First-principles data

r2SCAN+rVV10 on rescaled rev-vdW-DF2 geometries gives Ta in place of one Si atom in the top plane of the Si-terminated tetragonal MoSi2(112) surface (remark: the same calculation in rev-vdW-DF2 missed its lab check on pure metals) a formation energy of substitutional Ta on the Si site (referenced to the elemental solids) of 1.47 eV and a segregation energy relative to the equivalent site 4.4 Å below the surface (negative if this site is favored) of -0.21 eV. PBEsol (partly with r2SCAN force constants) + T-matrix and Boltzmann transport predicts that interstitial Mg in diamond cubic Si in Fd-3m (charge +2, no free-carrier scattering, 1e20 defects/cm³) (remark: the same calculation in r2SCAN missed its lab check on dopants that give free carriers) has a mean phonon scattering rate at 1 THz due solely to defect-induced IFC changes of 0.018 ns⁻¹, a mean phonon scattering rate at 1.5 THz due solely to defect-induced IFC changes of 0.11 ns⁻¹, a mean phonon scattering rate at 2 THz due solely to defect-induced IFC changes of 0.42 ns⁻¹, a mean phonon scattering rate at 3 THz due solely to defect-induced IFC changes of 11 ns⁻¹, a mean phonon scattering rate at 4 THz due solely to defect-induced IFC changes of 53 ns⁻¹ and a mean phonon scattering rate at 6 THz due solely to defect-induced IFC changes of 130 ns⁻¹. transition-state theory on r2SCAN+rVV10 predicts that pentakis(dimethylamido)tantalum adsorbed on Co(0001) (clean surface) (0.84 nm² cell, gas at 10 Pa) (remark: crowded by its periodic images) has a log10 of the equilibrium fractional coverage by the intact molecule at 250 °C, ignoring reactions of -1.2. TASK on r2SCAN+rVV10 geometries gives 2H-stacked WSe2 (P63/mmc) in which tantalum substitutes for 3.12% of the tungsten atoms (impurity density 5.0×10²⁰ cm⁻³) (bulk layered crystal, periodic array of neutral dopants, at the undoped r2SCAN+rVV10 lattice, no spin-orbit coupling) (remark: the same calculation in HSE06 missed its lab check; the sampled k-points may miss some valleys) an optical effective mass of the undoped host with the same number of holes in a jellium background of 0.837 m_e and an unscreened ħω_p (undoped host, same hole concentration in jellium) of 0.911 eV.